| compound | system | method | remark | binding energy (positive if bound) relative to interstitial H 5.1 Å into the GaN (Fermi level at the VBM of GaN) [eV] | binding energy (positive if bound) relative to interstitial H 5.1 Å into the GaN (Fermi level at mid-gap of GaN) [eV] |
|---|---|---|---|---|---|
| V_N–H complex near the Al2O3/GaN(0001) interface | distance from interface 1 4.1 Å, within GaN, (0001) Ga-face in contact with Al2O3 | hybrid DFT (HSE06) | one site in one model; the passivant doesn't stay bonded at the defect; not checked against measurements | -0.27 | 0.70 |